Compound	Space group	Method	Result
monoclinic C₁₀H₈N₂O₂	#15	r2SCAN+rVV10	electron mass (at 5° from a) 5.1 m_e; electron mass (at 5° from the normal to the ab plane) 7.0 m_e; electron mass (along b) 11 m_e
orthorhombic Cs₂TiO₈P₂	#19	r2SCAN	electron mass (along b) 7.6 m_e; electron mass (along a) 9.5 m_e
monoclinic TbKGeS₄	#4	r2SCAN+rVV10	electron mass (along b) 0.55 m_e; electron mass (at 2° from a) 1.8 m_e; electron mass (at 2° from the normal to the ab plane) 35 m_e
olivine-type Mn₂SiS₄	#62	r2SCAN	electron mass (along b) 0.69 m_e; electron mass (along a) 1.3 m_e; electron mass (along c) 2.0 m_e
triclinic (C₆H₁₂N₁₀)Cl₂	#2	r2SCAN+rVV10	electron mass (at 4° from a) 0.72 m_e; electron mass (along b) 5.5 m_e
Cs2Ag2HfS4	C222	r2SCAN+rVV10	electron mass (along a) 0.45 m_e; electron mass (along b) 0.53 m_e; electron mass (along c) 0.59 m_e
orthorhombic Sr₂GeO₄	#62	r2SCAN	electron mass (along b) 0.41 m_e; electron mass (along c) 0.41 m_e; electron mass (along a) 0.45 m_e
monoclinic Na₃YNp₂Se₆ (sodium yttrium neptunium selenide)	#12	r2SCAN+rVV10	electron mass (along b) 0.31 m_e; electron mass (at 7° from the normal to the bc plane) 0.51 m_e; electron mass (at 7° from c) 0.68 m_e